compound; symmetry; functional; total-energy difference E − E_Pca21 [meV per atom]
anatase-type ZrO2; I41/amd; DFT-PBEsol; 34.79